According to rev-vdW-DF2, SiHN(CH3)2 surface species on a CoSi2(111) slab with silicon termination has a sum of net atomic Bader charges over the adsorbate of -0.06 e, a work function change upon adsorption at one adsorbate per 1.12 nm² of -1.05 eV and a highest harmonic wavenumber of the adsorbate of 3029 cm-1. At the rev-vdW-DF2//r2SCAN+rVV10 level, the reaction O-[C8H11O2Si]* + MoCl5 → O-MoCl4* + [C8H11O2Si]Cl at a full inhibitor layer of trimethoxy(phenyl)silane (bound by SiPh(OMe)3 + H* → SiC8H11O2* + CH4O; 2.1 per nm²) on amorphous SiO2 with 4.1 OH per nm² (1.45 nm² cell) (remark: not checked against measurements; one patch of a glass that a learned potential made; the slab has a lower form) shows a reaction energy to the adsorbed products, relative to the separated reactants of -0.26 eV and a reaction energy to the fully separated products, referenced to the separated reactants of 0.40 eV. At the RPBE-D3//r2SCAN+rVV10 level, hexamethyldisiloxane adsorbed on hydroxylated α-Al2O3(0001), with 15.3 bridging OH per nm² (molecularly adsorbed at 0.73 per nm²) (remark: not checked against measurements) shows an energy of adsorption, negative when adsorption is favorable of -0.89 eV. At the DFT (r2SCAN) level, an O atom (bonded to 3 Zn; 3.77 Å from the defect) at interstitial H (charge -1; as a hydroxyl; nearest metals Zn at 2.5 Å, Zn at 2.5 Å, In at 2.5 Å, Zn at 2.6 Å and Zn at 2.8 Å) in amorphous ternary oxide containing indium and zinc in a mole ratio of 1 to 2 (remark: such values missed their lab check; a learned potential made the glass; metals trap two of the electrons, and in HSE06 such forms are almost never as stable as charge +1; the sign means little, as η is near 1) shows a ¹⁷O quadrupole coupling constant (C_Q) of 3.04 MHz and an asymmetry parameter of the nuclear quadrupole interaction of 0.91. According to r2SCAN+rVV10, wurtzite AlN with Lu on 50% of the cation sites (stress-free, one quasi-random Al24Lu24N48 cell) has a mean Born effective charge of Al, ⊥ c of 2.68 e, a mean transverse (Born) effective charge Z*T of Al for displacement and polarization along c of 2.80 e, a mean Born effective charge of Lu, ⊥ c of 2.85 e, a mean transverse (Born) effective charge Z*T of Lu for displacement and polarization along c of 3.20 e, a mean Born effective charge of N, ⊥ c of -2.77 e and a mean transverse (Born) effective charge Z*T of N for displacement and polarization along c of -3.00 e. According to ωB97X-D3(BJ), gaseous TMCTS (name: 2,4,6,8-tetramethylcyclotetrasiloxane) has a zero-point energy of 5.629 eV. At the PBEsol on r2SCAN geometries level, an interstitial Cu in OSG (SiCOH) (a quarter of bridging linkages CH2) (charge state -1, EF at midgap, averaged over the lowest-energy site of each cell) (remark: not checked against measurements; the glass is a bond-switching model) shows a dissolution energy relative to bulk Cu of 3.30 eV and a solution energy relative to an isolated Cu atom of -0.78 eV. According to rev-vdW-DF2, surface decomposition of MoF4* to MoF3* + F* on the Si termination of tetragonal-phase MoSi2(112) (remark: the saddle is mainly another motion than the bond's breaking) has a stretched Mo-F bond length in the TS geometry (bond breaking) of 2.27 Å, a magnitude of the imaginary frequency at the transition state in the rigid-slab approximation of 123 cm-1, a Bader charge on the adsorbate in the transition state (net) of -1.33 e and a change in forward activation energy on including zero-point energy of -0.01 eV. At the rev-vdW-DF2//r2SCAN+rVV10 level, the reaction Y(CH3)2* + F* + Al(CH3)3(g) → Y(CH3)3* + AlF(CH3)2(g) at a top Y atom (originally bonded to 3 O and 3 F) on fluorinated bixbyite Y2O3(111), with 3.1 F per nm² (1.94 nm² cell) (remark: not checked against measurements; a state may be metastable) shows a reaction energy for uptake of the ligand of 0.95 eV. According to r2SCAN+rVV10, methanol adsorbed on clean RuO2(110) (molecularly adsorbed at 0.85 per nm²) (remark: the slab's magnetism is unchecked; the slab's magnetism is probably much exaggerated) has an adsorbate charge state from Bader charge analysis (net charge, electron gain negative) of 0.12 e, a Δφ upon adsorption of -0.50 eV and an adsorbate magnetic moment, Hirshfeld spin analysis, magnitude of 0.01 Bohr magnetons. According to DFT (r2SCAN), an unsupported (110) film with a thickness of 3.96 nm, made of copper dialuminide [I4/mcm] (37-layer slab, Al-terminated on both sides, outermost Al–Al interlayer spacing 1.35 Å before relaxation) (remark: not checked against measurements) has an energy ΔE above the bulk crystal at T = 0 K with Al metal as the reservoir for atoms in excess of stoichiometry of 0.051 eV atom⁻¹ and a surface energy per nominal area at 0 K (excess atoms referenced to Al metal) of 1.12 J/m2. At the rev-vdW-DF2 level, SiF(CH3)3(a) → SiF(CH3)2(a) + CH3(a) on the ruthenium (0001) surface (remark: this method missed its lab check) shows an energy barrier for the surface reaction from the adsorbed initial state of 0.79 eV and a transition-state energy referenced to the vapour-phase reactant of 0.33 eV. At the HISS level, aluminum incorporated on the zinc sublattice next to an oxygen vacancy (Al_Zn–V_O) in IGZO [P2/m] (with an ordered cation distribution, O site with local environment 3 In + 1 Zn, mean neighbour distance 2.12 Å, net spin moment 1 μB when the charge is +2 and 0 μB when it is +1, in a metastable geometry when it is +1) (remark: one charge is never the lowest (negative U); the pair isn't bound at some charges; such barriers missed their lab check, and real ones can be far lower) shows a ΔEb for electron capture, q = +2 (classical, from potential energy curves along the configuration coordinate) of 0.00 eV, a Marcus electron-capture barrier, q = +2 of 0.00 eV, a classical activation energy for hole capture at charge +1, from the CC diagram of 0.99 eV and a Marcus barrier for hole capture in charge state +1 of 1.16 eV. According to HISS, indium incorporated on the silicon sublattice (In_Si) in 4H-silicon carbide [P6_3mc] (at the h site of Si, total magnetic moment 1 μ_B for q = 0 and 0 μ_B for q = -1) (remark: this method missed its lab check) has a (0/−) CTL above the VBM of 0.57 eV and a (0/−) CTL below the CBM of 3.11 eV. At the RPBE on r2SCAN geometries level, one impact of a neutral 30 eV Ar atom on graphite(0001) surface (incident along the normal, aimed at a point 0.1 Å from the middle of the widest gap between the top atoms, on a line that passes 1.32 Å from C at the top and 1.36 Å from C at the top, slab at 0 K, at the moment of the greatest force on the projectile) (remark: not checked against measurements; one trajectory, not a mean) shows a potential energy change ΔE_pot from the resting slab and far-off projectile of 16.77 eV. At the DFT (PBEsol) level, Ag at the Σ13 (431)[-111] symmetric tilt grain boundary in bcc Mo (one solute atom per 1.01 nm²) (remark: only its sign in r2SCAN was checked against measurements) shows a free-surface minus interface segregation energy per solute atom (Rice-Wang, negative = embrittling), with the most stable site on either fracture surface of -1.48 eV. At the r2SCAN+rVV10 level, a Cl atom (bonded to Mo; one of 2 alike) of intact adsorbed MoOCl4 on amorphous HfO2 with 6.7 OH per nm² (coverage 0.84 per nm²) (remark: one small patch, and a learned potential made the glass; at best metastable, as a reacted form is lower; a bond of the surface opens) shows a Cl-Mo bond distance of 2.30 Å and a vertical position with respect to the top non-H surface atom prior to adsorption of 2.0 Å. According to ωB97M-V//ωB97X-D3(BJ), gaseous ZrCl2(OMe) (name: dichloro(methoxo)zirconium) has an energy change of the cation on relaxation from the neutral geometry of -0.24 eV and an anion relaxation energy (E_relaxed − E_neutral geometry) of -0.07 eV. At the ωB97M-V//ωB97X-D3(BJ) level, gaseous GeF4(py) (name: tetrafluoro(pyridine)germanium) shows a contribution of carbon 2p atomic orbitals to the molecular orbital holding the excess electron in the relaxed anion of 76 %, a contribution of nitrogen 2p atomic orbitals to the molecular orbital holding the excess electron in the relaxed anion of 20 % and an rms radius of the added electron's orbital at the anion equilibrium geometry of 2.0 Å. At the DFT (PBEsol) level, diffusion of the Si self-interstitial along the coincidence interface of tetragonal MoSi2(110) with N-terminated TiN(111) (4:9 surface unit cells, twist angle 0.1°, in-plane strain in TiN of 0.9% and 0.6%) (remark: the same calculation in r2SCAN missed its lab check; an idealized interface) shows a ΔE_seg (reference: same defect in bulk MoSi2, negative = segregation favored) of -5.89 eV. According to CCSD(T)//ωB97X-D3(BJ), gaseous MoOF (name: fluorooxomolybdenum) (remark: not checked against measurements) has a vertical ionization energy of 8.61 eV, an adiabatic ionisation energy of 8.54 eV, an electron affinity at the fixed neutral geometry of 1.29 eV, an adiabatic electron affinity (AEA) of 1.36 eV and an anion vertical electron detachment energy (VEDE) of 1.36 eV. At the ωB97X-D3(BJ) level, gaseous GaClBr2⁺ (doublet, cation of: dibromochlorogallium) shows a Ga–Cl separation of 2.045 Å, a Ga–Br interatomic distance (central atom to ligand) of 2.298 Å, an angle Br-Ga-Br of 80 ° and a θ(Br–Ga–Cl) of 140 °. At the DFT (r2SCAN) level, cleavage fracture on (111) planes in scandium trialuminide [Pm-3m] (L12 structure) (remark: this method missed its lab check; leaves out plastic flow and lattice trapping) shows a K_Ic (Griffith) of 0.74 MPa m^0.5. According to r2SCAN on r2SCAN+rVV10 geometries, the reaction Si-H + HF → Si-F + H2 of one molecule with one Si-H bond in hydrogenated amorphous silicon, with 10% H (modelled as H12Si108) (at one 1.5 Å bond picked as typical, with the attacked Si bonded to H at 1.50, Si at 2.35, Si at 2.36 and Si at 2.36 Å, and the leaving H to 1 Si) (remark: barely checked against measurements; a learned potential made the glass; some cells of the glass have a lower form; probably about 0.2 eV too low, to judge by coupled cluster on molecules) has an ETS (vs. free gas + empty glass) of 1.49 eV. At the ωB97M-V//PBE0-D3(BJ) level, the gas-phase reaction Mg(SH)2 → Mg(SH) + SH (remark: not checked against measurements) shows a DH_298 (bond dissociation enthalpy) of 353.2 kJ mol⁻¹, a Gibbs free energy of reaction at 298 K and 1 bar of 313 kJ mol⁻¹, a Gibbs free energy of reaction at 500 K and 1 bar of 285 kJ mol⁻¹ and a Gibbs free energy of reaction at 700 K and 1 bar of 257 kJ mol⁻¹. According to DFT (r2SCAN), an O atom (bonded to 1 In and 2 Ga; 2.23 Å from the defect) at an O vacancy (charge +2; the missing O was bonded to 3 In and 1 Ga; nearest metals Ga at 2.1 Å, In at 2.5 Å, In at 2.5 Å, In at 2.7 Å and In at 3.3 Å) in amorphous In-Ga-Zn-O (In:Ga:Zn = 3:1:1) (remark: such values missed their lab check; a learned potential made the glass) has a ¹⁷O quadrupole coupling constant (C_Q) of 6.05 MHz and an asymmetry parameter of the nuclear quadrupole interaction of 0.58. At the ωB97X-D3(BJ) level, gaseous RhCp(py)⁻ (doublet, rearranged, anion of: (cyclopentadienyl)(pyridine)rhodium) shows a zero-point energy of 4.658 eV. According to r2SCAN molecular dynamics, the recoil ejection of N from the surface of clean AlN(10-10) (N sitting 0.84 Å below the top atom, 4-fold coordinated to substrate Al, one run after a 12.51 eV kick straight out along the normal, lateral cell area 0.93 nm², 0 K) has a magnetization integrated over the atomic spheres of the N at 43.17 fs of 1.51 Bohr magnetons, a magnetization integrated over the atomic spheres of the N at 56.76 fs of 1.67 Bohr magnetons and a magnetization integrated over the atomic spheres of the N at 72.92 fs of 1.79 Bohr magnetons. According to DFT (r2SCAN), an unsupported (100) film with a thickness of 0.72 nm, made of nickel monoaluminide [Pm-3m] (5 atomic planes, Al termination on each side, ordered H adsorption on the top surface at 6.1 atoms nm⁻²) has a density of states at the Fermi energy per conductor atom of 0.311 states/(eV atom). At the PBEsol + Landauer transport level, the bcc Mo(110) / one sheet of 2H-MoS2 / bcc Mo(110) junction (listed from the bottom up, matched at 6:5:6 surface cells, strained by up to 1.5%, each crystal's close-packed rows turned from the last one's by 19° then 19°, taking the sheet's zigzag rows) (remark: the same calculation in r2SCAN missed its lab check on sharp joins of pure metals; an idealized interface) shows a specific resistance of 2.09 fΩ m², a 1 − T̄ (T̄ = mean electron transmission probability) of 71.6 % and a Landauer–Büttiker conductance per unit area of 0.3423 ×10¹⁵ S/m². At the B2GP-PLYP-D3(BJ)//ωB97X-D3(BJ) level, the gas-phase dissociative ionization e⁻ + HfPh(OMe)3 → Hf(OMe)3 + Ph⁺ + 2 e⁻ (remark: not checked against measurements) shows a thermochemical onset at 0 K of 12.12 eV. At the rev-vdW-DF2 level, the reaction RhH(PF3)4* → RhH(PF3)3* + PF3* on Rh(111) (remark: this method missed its lab check; no saddle was found on the path) shows an E_max(proposed path) − E(gas-phase reactant) of -1.23 eV.